At the DFT (r2SCAN) level, DyNiP(10-10) [P6_3/mmc] (outermost layer half a layer of Dy, subsurface NiP) shows a surface energy of 2.0 J/m^2.
According to r2SCAN+rVV10, the (001) facet of dehydroxylated pyrophyllite (Al2Si4O11) [P-1] (outermost layer 2 O, subsurface O) has a surface energy of 0.1 J/m^2.